Calculated properties

Formula & Symmetry & System & Method & Remark & Result \\
\hline
bare AlN(10-10) & - & ordered monolayer of the sulfonic acid C10H5F17O3S (R-SO3H → RSO3* + H*, R = 1H,1H,2H,2H-perfluorodecyl, H* on a surface anion), 2.16 molecules per nm², 1 per cell & rev-vdW-DF2 & - & number of gauche defects in the tails 1 per cell; mean number of surface anchoring bonds 2 per molecule; mean molecule–substrate oxygen–aluminum bond distance 1.88 Å \\
amorphous In-Ga-Zn-O (In:Ga:Zn = 1:3:6) & - & O atom (bonded to 1 Ga and 3 Zn at 1.85 to 2.06 Å), defect-free, melt-quenched sample 8 & LAK on r2SCAN geometries & such values missed their lab check; a learned potential made the glass & nuclear quadrupole coupling constant C_Q of ¹⁷O -3.64 MHz \\
clean InAs(001) beta2(2x4) & - & reaction Zn(CH3)2(g) → ZnCH3* + CH3* (dissociative adsorption; ZnCH3 goes to the As atom and CH3 to the In atom) at a threefold atom at the trench's edge and the dimer atom that it bears (bare In and bare As), 2.96 nm² slab cell & transition-state theory on rev-vdW-DF2//r2SCAN+rVV10 & r2SCAN+rVV10 missed its lab check on barriers & common logarithm of the barrier-crossing frequency per free site, in s⁻¹, from the gas at 1 Torr and 400 °C 2.0; common logarithm of the barrier-crossing frequency per free site, in s⁻¹, from the gas at 1 Torr and 550 °C 2.0; common logarithm of the barrier-crossing frequency per free site, in s⁻¹, from the gas at 1 Torr and 700 °C 2.1; log k (base 10, s⁻¹) referenced to the adsorbed state, T = 400 °C 9.3; log k (base 10, s⁻¹) referenced to the adsorbed state, T = 550 °C 9.9; log k (base 10, s⁻¹) referenced to the adsorbed state, T = 700 °C 10.3 \\
hydroxylated h-La$_{2}$O$_{3}$(0001) with 10.0 OH nm⁻² & - & Cl atom (bonded to La of the surface; accepting 4 H bonds from O) of reacted SiCl4 (split into Cl3Si (on O) and Cl (on La)), surface coverage 0.83 nm⁻² & r2SCAN ΔSCF on r2SCAN+rVV10 geometries & not checked against measurements; one of several forms of this termination; the surface is metastable, as it has a lower form; other products may be lower & initial-state contribution to the Cl 2p3/2 core-level shift relative to Cl bonded to Si in gas-phase SiCl$_{4}$ -4.16 eV \\
second transition state in the aqueous cleavage of the Si-N bond of Si(OSiH3)3-NHSiH3 (a cluster model of silicon oxynitride) by HF with HCl & - & 3 further explicit waters, etchant at 1 mol/L, its parts already together, associative path; at this point: Si-N breaks & ωB97M-V/SMD//B3LYP-D4 & - & Wiberg bond index of the Si–N bond to the leaving group 0.17; IAO partial charge of the central Si 1.95 e; IAO charge q(N) of the leaving atom -0.98 e \\
amorphous In-Ga-Zn oxide (In:Ga:Zn = 3:1:1) & - & Zn atom (bonded to 4 O; 3.42 Å from the defect) at interstitial H (charge -1; as H on metal; nearest metals In at 1.9 Å, In at 2.2 Å, Ga at 2.8 Å, Zn at 2.9 Å and In at 2.9 Å) & DFT (r2SCAN) & such values missed their lab check; a learned potential made the glass; usually not the lowest form at this charge & ⁶⁷Zn quadrupolar coupling constant C_Q -17.5 MHz; η$_{Q}$ 0.74 \\
a free-standing (001) film of 6 cation layers cut from antipolar orthorhombic (Pbca) Hf0.5Zr0.5O2 & - & indexed on a 10.0 × 5.2 × 5.1 Å cell, Hf and Zr in alternate planes, bare, doped with 1 Sr for Hf and 1 O vacancy per 53 Å² cell, dopants in the second cation layer & r2SCAN+rVV10 & not checked against measurements; includes a lasting rearrangement of the host & average ECN of Sr 7.2; ⟨d$_{bond}$⟩ of Sr 2.504 Å; average Bader charge on the strontium atoms 1.60 e; shortest Sr–vacancy distance d(Sr–V_O) 1.63 Å; mean per-bond change in bond vector at large distances from the dopants 0.03 Å \\
amorphous InGaZnO4 (cooled at 3 K/ps) & - & O atom (bonded to 2 Ga and 1 Zn; 3.09 Å from the defect) at an O vacancy with one H 2.2 Å away (charge -1; as H on metal; the missing O was bonded to 2 Ga and 1 Zn; the metals nearest to the vacant site are Ga at 1.6 Å, Ga at 1.6 Å, Zn at 2.1 Å, Ga at 3.2 Å and Zn at 3.4 Å) & LAK on r2SCAN geometries & such values missed their lab check; a learned potential made the glass; metals trap two of the electrons, and in HSE06 such forms are almost never as stable as charge +1 & nuclear quadrupole coupling constant C_Q of ¹⁷O 4.69 MHz \\
substitutional fluorine impurity (F_O) in an amorphous oxide of Ga and Zn in the atomic ratio 1:2 & - & averaged across sites, E$_{F}$ at the CBM, relative to half the F$_{2}$ and half the O$_{2}$ energies & hybrid DFT (HSE06) & a learned potential made the glass; not checked against measurements & energy of formation for charge state +1 -0.47 eV \\
two-layer ZrSSe on PtSe$_{2}$ heterostructure in the AbC AcB stacking, with Se-Zr-S sequence from the bottom in the top layer & - & sites labeled bottom to top, uppercase for anions and lowercase for cations, strained to the same lattice parameter & rev-vdW-DF2 & not checked against measurements; sensitive to the choice of valence shells & distance from the top atomic plane of the lower layer to the bottom atomic plane of the upper layer 3.024 Å \\
single Si adatom on 4H-SiC(0001), with one H on each top Si atom & - & - & transition-state theory on rev-vdW-DF2 & the same calculation in r2SCAN+rVV10 missed its lab check on barriers; the adatom is metastable, as it's lower once it enters or rearranges the surface; it has partly or wholly broken a bond of the surface; the prefactor is assumed, and may be tenfold off & jump rate per path along the easiest diffusion direction at 25 °C 3.5e-08 s⁻¹; jump rate per path along the easiest diffusion direction at 100 °C 0.00051 s⁻¹; jump rate per path along the easiest diffusion direction at 250 °C 31 s⁻¹; jump rate per path along the easiest diffusion direction at 400 °C 15000 s⁻¹ \\
ligand dissociation over Al-terminated NiAl(100) (*Ni(CH$_{3}$CH(CH$_{3}$)NC(CH$_{3}$)NC(CH$_{3}$)CH$_{3}$) → *Ni + *CH$_{3}$CH(CH$_{3}$)NC(CH$_{3}$)NC(CH$_{3}$)CH$_{3}$) & - & - & RPBE//rev-vdW-DF2 & an earlier saddle may be higher & intrinsic activation energy of the surface step, from the adsorbed reactant 1.19 eV \\
alpha-quartz SiO2 & P3221 & S on O's site next to a vacancy of Si, in its lowest form at each charge & hybrid DFT (HSE06) & depends on the cell's size; not checked against measurements & V$_{rel}$ (q = 0) -25.4 Å³; dE_f/dε for biaxial strain in the (001) plane, tension positive, q = 0 9 meV/%; dE_f/dε for uniaxial stress ∥ [100] (ε > 0 in tension, q = 0, min. over orientations) -80 meV/%; strain derivative of the defect formation energy for uniaxial stress along [100] (tensile strain positive), charge state 0, maximum over defect orientations 60 meV/% \\
HCOO on (CH$_{3}$)$_{3}$CN-precovered Mo(110) (1.7 (CH$_{3}$)$_{3}$CN/nm²) & - & simulation cell of 1.75 nm² in the surface plane & rev-vdW-DF2 & - & adsorbate net charge from Bader charge analysis -1.32 e; ΔΦ$_{ads}$ -0.07 eV; highest adsorbate normal-mode frequency (harmonic approximation) 3001 cm-1 \\
diamond(111), with one H on each top C atom, after adsorbing 1.1 O per nm² & - & lateral cell area of 0.88 nm² & r2SCAN+rVV10 & - & number of back bonds broken in the simulation cell 0 \\
an O vacancy with added H near the interface of amorphous Al2O3 on amorphous SiO2 & - & 2.1 Å into the amorphous Al2O3 from interface 1 & TASK & one site in one model; a metastable level in HSE06; the same calculation in HSE06 missed its lab check & (+1/0) charge transition level above the a-Al$_{2}$O$_{3}$ VBM 4.72 eV \\
gaseous GaPhCl2 & - & name: dichloro(phenyl)gallium & G0W0@ωB97X-D3(BJ)//ωB97X-D3(BJ) & not checked against measurements & binding energy of occupied level 20 counted down from the HOMO, degenerate levels counted once 26.9 eV; binding energy of occupied level 21 counted down from the HOMO, degenerate levels counted once 27.2 eV; binding energy of occupied level 22 counted down from the HOMO, degenerate levels counted once 27.3 eV \\
HF-induced splitting of Sc(OH)$_{2}$(H$_{2}$O)-OSc(OH)$_{2}$(H$_{2}$O) (Sc$_{2}$O$_{3}$ model cluster) at its Sc–O bond with H$_{3}$O⁺ as co-reactant under aqueous conditions & - & explicit solvation by 3 extra waters, 1 molar etchant in preassociated form, bond from metal to entering group formed first & PBE0-D3(BJ)/SMD//B3LYP-D4 & this method missed its lab check; includes the metal's uptake of water; the metal may hold too few waters; forms with a further bridge, which can be much lower, were left out & G$_{rel}$ of the reactant complex (RC) at 25 °C, with the infinitely separated reactants set to zero -140.9 kJ mol⁻¹; Gibbs energy of activation Δ‡G for TS1 measured from the isolated reactants (formation of the Sc-F bond, 25 °C) -120.5 kJ mol⁻¹; Gibbs free energy of the product complex relative to the separated reactants at 25 °C -157.6 kJ mol⁻¹ \\
ZnTe & F-43m & vacancy of Te next to interstitial H, charge +1, C2v symmetry, local vibrational mode: the highest of 4 found about its light atoms, an asymmetric Zn-H-Zn stretch & RPBE at r2SCAN's lattice & rough, as the stretch pulls hard on its neighbours & harmonic mode frequency ω (64-site supercell, Brillouin zone sampled at one point) 1106 cm-1 \\
Si dangling bond back-bonded to two O atoms and one Si atom near the SiO$_{2}$/Si$_{0.75}$Ge$_{0.25}$(110) interface (Si$_{0.75}$Ge$_{0.25}$ strained to Si) & - & 1.4 Å into the amorphous SiO2 from interface 1, total charge 0, reaction: Si-Cl + H2O → Si-OH + HCl & HISS + transition-state theory with a kT/h prefactor & one path at one site in one model; a higher saddle may be missing; not checked against measurements & decadic logarithm of the forward rate constant in 1/s, corrected for zero-point energy, at 125 °C -1.6; decadic logarithm of the forward rate constant in 1/s, corrected for zero-point energy, at 400 °C 4.5; log10 k$_{r}$ (s⁻¹, ZPE-corrected, T = 125 °C) -3.1; log10 k$_{r}$ (s⁻¹, ZPE-corrected, T = 400 °C) 3.7 \\
reaction Rh(EtCp)(CO)2* → Rh(cyclo[C(CHCH3)CHCHCHCH])(CO)2* + H* on Rh(111) precovered with 10.2 H per nm² & - & simulation cell of 1.57 nm² in the surface plane & optB88-vdW//rev-vdW-DF2 & the same calculation in rev-vdW-DF2 missed its lab check on clean surfaces' barriers & intrinsic activation energy of the surface step, from the adsorbed reactant 0.64 eV; transition-state level on the energy profile, with the gas-phase reactant as zero -2.50 eV; transition-state energy relative to that on the clean surface, both referenced to the gas phase 0.30 eV \\
antiparallel bilayer CdBr$_{2}$ with AbC AcB stacking & - & stacking listed bottom to top, anions in uppercase & rev-vdW-DF2 with spin-orbit coupling & not checked against measurements & valence band edge E$_{v}$ at the zone centre relative to the vacuum above the top surface -7.148 eV; layer 1 character of the valence-band maximum (bottom layer = 1) 53 %; layer 2 character of the valence-band maximum (bottom layer = 1) 47 %; CBM at Γ vs. vacuum (top surface) -4.398 eV; layer-projected weight of the conduction band minimum (CBM) on layer 1 from the bottom 50 %; layer-projected weight of the conduction band minimum (CBM) on layer 2 from the bottom 50 % \\
amorphous Al$_{2}$O$_{3}$/amorphous InGaZnO$_{4}$ heterostructure & - & Ga atom (bonded to 4 O at 1.79 to 1.88 Å; 3.1 Å from the defect's centre; 0.3 Å into the amorphous InGaZnO4 from the interface) at an O vacancy with added H (charge +3; 2.1 Å into the amorphous InGaZnO4 from the interface) in a stack & hybrid DFT (HSE06) & one small model of the interface; includes a wider rearrangement of the stack; an unsure alignment; atoms move off their sites; the passivant doesn't stay bonded at the defect & Ga IAO charge (ground state) 1.13 e \\
the gas-phase ligand exchange Pt(CH2CHCH2)2 + Si2H6 → PtH(CH2CHCH2) + CH2CHCH2SiH2SiH3 & - & - & ωB97M-V//ωB97X-D3(BJ) & - & Eckart tunneling coefficient of the highest-lying transition state at 100 °C 1; Eckart tunneling coefficient of the highest-lying transition state at 200 °C 1; Eckart tunneling coefficient of the highest-lying transition state at 300 °C 1; Eckart tunneling coefficient of the highest-lying transition state at 400 °C 1 \\
the transition state of the gas-phase ligand exchange Ni(CH2CHCH2)Cp + SiF4 → NiCpF + SiF3CH2CHCH2 & - & singlet path, step 2 of 2 & ωB97X-D3(BJ) & spin-contaminated & r_Si–C (bond formed during the reaction) 1.85 Å; MBO of the Si–C bond that forms in the reaction 1.08 \\
zinc substituting for silicon near the interface of amorphous SiO$_{2}$ on amorphous InGaZnO$_{4}$ & - & 1.1 Å from interface 1 in a-SiO$_{2}$, coordinated by 4 O & HISS & one site in one model; a metastable level in HSE06; includes a wider rearrangement of the stack; involves a charge at which the stack's own anions bond to each other; not converged with the cell's size; the same calculation in HSE06 missed its lab check & (0/-1) charge transition level above the a-InGaZnO$_{4}$ VBM 1.73 eV \\
MgZn$_{7}$Se$_{8}$ & #216 & cadmium replacing zinc (CdZn), ordered-alloy cell, site 4b, Se coordination number 4, mean interatomic distance to these Se atoms 2.47 Å & DFT (r2SCAN) & - & Q$_{Bader}$(Cd), q = 0 0.80 e \\
fluorite CaF$_{2}$ & - & vacancy on the calcium sublattice paired with lanthanum replacing calcium (VCa–LaCa), most favourable atomic arrangement for each defect charge & hybrid DFT (HSE06) & the supercell may bias an open shell's anisotropy; not checked against measurements & minimum dE_f/dε over defect orientations for biaxial tensile strain in the (001) plane, charge state 0 -157 meV/%; (dE_f/dε_∥)_max over orientations, (001) biaxial strain, tension positive, q = 0 -107 meV/%; dE_f/dε for uniaxial stress ∥ [110] (ε > 0 in tension, q = 0, min. over orientations) -51 meV/%; strain derivative of the defect formation energy for uniaxial stress along [110] (tensile strain positive), charge state 0, maximum over defect orientations -28 meV/% \\
AlI$_{3}$* → AlI$_{2}$* + I* over Al-terminated Al$_{3}$Ta(110) in the presence of 8.6 CH$_{3}$O per nm² & - & simulation cell of 1.4 nm² in the surface plane & harmonic transition-state theory on RPBE//rev-vdW-DF2 & an adsorbed state may be short-lived; the layer has a lower arrangement that the search missed; the surface itself rearranges; only an estimate, as no saddle converged; may be too fast, as any rise to the separated fragments isn't counted; the reactant is unbound in this method, so this means little & 200 °C forward rate constant, log10(k/s⁻¹) -4.7; 300 °C forward rate constant, log10(k/s⁻¹) -1.6; 400 °C forward rate constant, log10(k/s⁻¹) 0.5 \\
HfZrO$_{4}$ & #7 & tantalum replacing hafnium (TaHf), spin state with total moment 0 μB for defect charge -3 and 1 μB for defect charge -4 & HISS + one-dimensional multiphonon theory with HSE06 coupling & the carrier changes its orbital on the way; from an extrapolated curve; the repulsion is overstated; such values missed their lab check badly, and real capture can be far faster & electron capture cross section by direct multiphonon emission at 300 K for the defect in charge state -3 1e-21 cm² \\
single Ta adatom on clean TiC(100) & - & - & r2SCAN+rVV10 & - & d$_{min}$(adatom–C) at the saddle point of the lowest-energy hopping path 1.85 Å; adatom z coordinate at the saddle point of the easiest hop, with the clean surface's topmost atom at z = 0 1.85 Å; net Bader charge at the saddle point of the lowest-energy hopping path 0.53 e; magnitude of the Hirshfeld atomic spin population N↑ − N↓ of the adatom at the easiest hop's saddle point 0.82 Bohr magnetons \\
Al2SbAs & P-4m2 & interstitial B, an ordered alloy & hybrid DFT (HSE06) & - & shortest B–Al bond length, q = +1 1.99 Å; shortest B–As bond length, q = 0 1.91 Å; shortest B–As bond length, q = -1 1.96 Å \\